{"formula": "NbMo2", "sg": "Fmmm", "xc": "r2SCAN", "volume [Å³ per atom]": 16}
{"formula": "orthorhombic HfSe2", "sg": "Pnma, orthorhombic", "xc": "HSE06", "volume [Å³ per atom]": 21}
{"formula": "LaPdTe", "sg": "P-6m2", "xc": "PBEsol", "volume [Å³ per atom]": 24}
{"formula": "HfNi6Sb", "sg": "P4/mmm", "xc": "TM", "volume [Å³ per atom]": 12}
{"formula": "hexagonal BiTeBr", "sg": "P63mc, hexagonal", "xc": "LDA", "volume [Å³ per atom]": 33}
{"formula": "monoclinic CsAg2TlCl4", "sg": "P2/m, monoclinic", "xc": "PBEsol", "volume [Å³ per atom]": 26}
{"formula": "ZrTiV2S8", "sg": "C2/m", "xc": "HSE06+D3(BJ)", "volume [Å³ per atom]": 18}
{"formula": "orthorhombic V2Al3Zn3", "sg": "C222, orthorhombic", "xc": "HSE06", "remark": "doubtful", "volume [Å³ per atom]": 15}